Computed values

Compound & Space group & Theory & Result \\
\hline
ZnNbTi6 & P4/mmm & r2SCAN meta-GGA & Ti–Ti nearest-neighbor distance 2.81 angstrom; nearest-neighbour Ti–Zn distance 2.81 angstrom; nearest-neighbour Ti–Nb distance 2.82 angstrom \\
TiNiY2O6 & P21/c & r2SCAN+U & nearest-neighbour Ti–O distance 1.95 angstrom; nearest-neighbour Ni–O distance 2.06 angstrom; nearest-neighbour Y–O distance 2.23 angstrom \\
BiSnGaTe & R3m & r2SCAN+rVV10 & nearest-neighbour Ga–Sn distance 2.61 angstrom; nearest-neighbour Ga–Te distance 2.74 angstrom; nearest-neighbour Sn–Bi distance 2.87 angstrom \\
Sn2Hf & Fddd & r2SCAN meta-GGA & nearest-neighbour Hf–Sn distance 2.95 angstrom \\